{"compound": "RuNi₃Rh₃Al", "space_group": "R3m, rhombohedral", "method": "r2SCAN meta-GGA", "mass density [g/cm^3]": 10.16, "average nearest-neighbor distance [Å]": 2.450, "lattice parameter a [Å]": 4.127, "lattice parameter c [Å]": 20.36, "mean bond length between the Rh site and its 14 nearest neighbours [Å]": 2.702}
{"compound": "VIrSi", "space_group": "P-62m, hexagonal", "method": "OFR2", "net spin moment [Bohr magnetons per atom]": 0.53}